DFT results

formula	space group	case	lab value	theory	remark	calculated VBM–CBM gap [eV]
NiCo2Sn2	P-6m2	-	-	DFT-r2SCAN	not the ground state	0.00
BrH2Lu	R-3m	-	-	HSE06+D3(BJ)	-	2.29
BeSe3Zn2	P3m1	in the BeZn2S3 lattice	-	DFT-HSE06	-	3.03
ordered HgS0.6Te0.4	Imm2	in the Cd5S3Te2 lattice	-	HSEsol	-	0.00
PbSi5Sn2	P-42m	in the Sn2GeSi5 lattice	-	TM	-	0.00
Pt2S4Te2Zr	P3m1	-	-	vdW-DF3-opt2	-	0.00
BGa2NP2	Cm	-	-	r2SCAN+D4	-	0.54
Ba2PdSr2	P4/mmm	-	-	DFT-HSE06	-	0.00
fluorite-type NiSi2	-	[110] axis strained uniaxially by +2%	-	vdW-DF2	-	0.00
LaLuNb2O8	I-4	in the LaScNb2O8 lattice	-	DFT-HSE06	-	5.63
BiO4Ta	Cmc2_1	-	BiO4Ta (phase not stated): band gap = 2.7 eV	DFT-HSE06	-	4.11
AuS2Sc	P3m1	-	-	DFT-PBEsol	-	1.12
ordered Hf0.5Zr1.5ZnN	Cm	-	-	DFT-PBEsol	-	0.00
Ag2Ta	Cmcm	-	-	HISS	-	0.00
zircon-type HfO4Si	-	[001] axis strained uniaxially by +1.5%	unstrained HfO4Si (amorphous): band gap = 6.0 eV	DFT-PBEsol	-	5.34
Ag2HgGeSe4	I-42m	on the lattice of K2HgGeSe4	-	DFT-r2SCAN	-	0.15
tetragonal KN3	I4/mcm	-3% uniaxial strain along [100], other dimensions held	-	MS1	-	4.63
AlBaGaSe4	P4/nbm	(001) in-plane biaxial strain of +1.5%, no out-of-plane cell relaxation	-	DFT-r2SCAN	-	2.43
B3N4Sc	P-4m2	in the AlB3N4 lattice	-	DFT-PBEsol	-	0.17
BiLi3Te4	Cmmm	-	-	DFT-HSE06	-	0.00
Mg3ZnO4	Pm-3m	-3% uniaxial strain along [111]	-	r2SCANh	-	4.08
Bi2In3	C2/m	-	-	SG4	doubtful: it relaxed to a cell whose proportions differ from the given one's by over 8%	0.00
ordered PbS1.5Se0.25Te0.25	R3m	-	-	DFT-r2SCAN	-	0.00
GaN3Sc2	P2_1/m	-	-	M06-2X	-	4.74